Cs5InCl6 (C2/m) by r²SCAN+rVV10 → average atomic basin volume of cesium from Bader analysis 39.5 Å3, average atomic basin volume of indium from Bader analysis 34.1 Å3, average atomic basin volume of chlorine from Bader analysis 38.4 Å3
BaMg12Au6 (R-3m) by r²SCAN → average atomic basin volume of barium from Bader analysis 33.3 Å3, average atomic basin volume of magnesium from Bader analysis 8.6 Å3, average atomic basin volume of gold from Bader analysis 48.2 Å3
La2ZnNiO6 (C2/m) by r²SCAN+U → average atomic basin volume of lanthanum from Bader analysis 17.1 Å3, average atomic basin volume of zinc from Bader analysis 7.6 Å3, average atomic basin volume of nickel from Bader analysis 6.5 Å3, average atomic basin volume of oxygen from Bader analysis 11.1 Å3
MgHfTi (P4/nmm) by r²SCAN → average atomic basin volume of magnesium from Bader analysis 14.3 Å3, average atomic basin volume of hafnium from Bader analysis 31.7 Å3, average atomic basin volume of titanium from Bader analysis 16.2 Å3